Computed values

- NaCl-type potassium hydride(0 0 1) surface, 22.4 Å thick: PW91 (remark: doubtful: it includes the strain energy of another functional's geometry) specific surface energy 0.13 J/m²
- zinc blende ZnS, Se-for-S substitution, site fraction 1/16: HSE06@PBE computed widest gap in the density of states around EF 3.230 eV, computed highest occupied to lowest unoccupied eigenvalue gap 3.230 eV; vs experimental value: undoped ZnS (zinc-blende, F-43m): band gap = 3.67 eV (298 K, direct, optical absorption)
- MgZn2S3 [P3m1, no. 156], Te-for-S substitution (site 5 of 6), site fraction 1/24: HSE06@PBE computed widest gap in the density of states around EF 2.803 eV, computed highest occupied to lowest unoccupied eigenvalue gap 2.803 eV
- Cu2WP2Cl2, Nb-for-W substitution in a sheet, site fraction 1/4: PBEsol computed highest occupied to lowest unoccupied eigenvalue gap 0.222 eV
- ZrHf2GeO8 [Pmm2, no. 25]: revPBE (remark: doubtful: it includes the strain energy of another functional's geometry) E_form -2.73 eV/atom
- Ge3C [P3m1]: PET-OMat-S (machine-learned potential) c44 46.27 GPa, Hill-averaged Poisson ratio 0.276, Vickers hardness predicted by an empirical model 6.504 GPa, speed of sound (longitudinal, polycrystalline) 5.060 km s⁻¹, transverse wave speed cT in a polycrystalline solid 2.816 km s⁻¹, θD from the mean sound velocity 359.1 K
- Ba2TiSnO6 [Fm-3m, no. 225]: r2SCAN a-axis lattice constant 8.132 Å
- HfZrTiN3 [P3m1, no. 156]: optB88-vdW DOS near EF (about ±0.2 eV) 0.352 states/eV per atom
- HfWCN [P3m1], B substituting for C, 1 in 9: PBE substitution energy E_sub 1.00 eV
- NbSiC2 [R3m], neutral Nb vacancy, 28-atom cell: PBEsol (remark: doubtful) DOS near EF (about ±0.4 eV) 0.271 states/eV per atom
- YAl3N4 [Cm], (010) surface, 6.6 Å film: HSE06@PBE computed band gap Eg 3.11 eV
- Na2S (disodium sulfide) [Pnma, no. 62], (0 1 0)-oriented surface, 10.8 Å thick: PBE average nearest-neighbour interatomic distance 2.720 Å, slab thickness between the outermost nuclei 9.436 Å, closest atom–atom distance 2.655 Å
- wurtzite cadmium(II) sulfide(10-10) surface, 7.3 Å thick: vdW-DF2 electron affinity (EA) 4.54 eV; vs experimental value: CdS (P63mc): electron affinity = 4.5 eV (approximate value)
- BiSbSeTe2 [C2/m, no. 12], two-dimensional (2D) nanosheet, 1 ML: PBE+D3(BJ) E_vac − E_VBM 5.11 eV
- 2H-elemental silver(10-10) surface, 12.4 Å thick: EAM (force field) specific surface energy 0.66 J/m²; vs experimental value: Ag (Fm-3m): mean surface energy = 1.14 J/m² (crystal-vapor)
- rock salt barium sulphide(1 1 0) surface [Fm-3m, no. 225], 6.7 Å thick: PBE+D3(BJ) E_vac − E_VBM 3.46 eV; vs experimental value: BaS (cubic, Fm-3m): ionisation energy = 4.9 eV (298 K, photoelectric threshold)
- PtNiSn2(0 1 0) surface [Pnnm, no. 58], 10.6 Å thick: PBE specific surface energy 0.94 J/m²
- ThB6 [Pm-3m], Zr substituting for Th, 1 in 4: PBEsol (remark: doubtful) substitution energy E_sub 2.54 eV
- lonsdaleite (carbon), (10-10)-oriented surface, H-passivated thin film, t = 17.4 Å: vdW-DF (remark: doubtful: it includes the strain energy of another functional's geometry) surface energy referenced to the bulk and molecular H2 -0.440 J/m²
- Sc6InN7 [C2/m, no. 12]: r²SCAN+SOC computed widest gap in the density of states around EF 0.868 eV, computed highest occupied to lowest unoccupied eigenvalue gap 0.868 eV
- AlInGa4As6 [C222, no. 21]: PBE+D3 computed band gap Eg 0.31 eV
- Sr4AlTaO8 [C2/m, no. 12]: PBE Hill-averaged shear modulus GH 72.91 GPa, Young's modulus (Voigt–Reuss–Hill average) 182.5 GPa
- Cu2GaAlO4 [P-3m1, no. 164]: PBEsol bulk modulus K 174 GPa
- AuIn2Sb2 [P2/c], (001) surface, 8.6 Å film: PBEsol E_vac − EF 4.30 eV
- MoReS2Se2 [Cm], sheet, 2 layers: LDA computed band gap Eg 0.00 eV
- SiGeC2 [P-4m2, no. 115], neutral vacant C site (next to 4 Si), 32-atom host supercell, chemical potentials taken from the elemental phases: r²SCAN+D3(BJ) (remark: doubtful: it includes the strain energy of another functional's geometry) energy of formation 4.92 eV
- MnFeCo [Fmm2], (100) surface, 4.1 Å film: PBEsol (remark: doubtful) specific surface energy 2.75 J/m²
- 3R-molybdenum(IV) sulfide, two-dimensional (2D) nanosheet, 1 ML: PBEsol electron affinity (EA) 4.20 eV; vs experimental value: MoS2 (P63/mmc): electron affinity = 4 eV
- WMoGe2Si2(1 1 0) surface [P4mm, no. 99], 7.0 Å thick: PET-OMAD-S (machine-learned potential) specific surface energy 1.95 J/m²
- P2TaNbO8 [Immm, no. 71]: r2SCAN (remark: doubtful: the cell and its end members may not have kept one structure) alloy formation enthalpy from the Cmmm parent compounds PTaO4 and PNbO4 -4.381 meV/atom
- NbSSe [P3m1, no. 156], two-dimensional (2D) nanosheet, 3-layer-thick film: LDA DOS near EF (about ±0.2 eV) 0.602 states/eV per atom
- InCdAlO4 [R3m, no. 160]: PBE a-axis lattice constant 3.358 Å, lattice constant c 27.21 Å, volumetric mass density 5.964 g/cm3, average nearest-neighbour interatomic distance 2.016 Å, average nearest-neighbor distance around In (CN = 6) 2.217 Å